Computed values

Task: estimate the rev-vdW-DF2 result for Al(N(CH3)2) adsorbed on Al-terminated θ-CuAl2(001).
Answer: minimum adsorbate–surface Al–Cu distance 2.59 Å, shortest Al_ads–Al_surf distance 2.66 Å, minimum adsorbate–surface N–Al distance 2.02 Å, Al–N bond distance in the adsorbate 2.01 Å and C–N bond distance in the adsorbate 1.48 Å

Task: estimate the vdW-DF2 result for bare Cu(100) with adsorbed AlMe2Cl (not dissociated, surface concentration 0.99E14 cm-2).
Answer: shortest Al-Cu bond length between adsorbate and surface 2.71 Å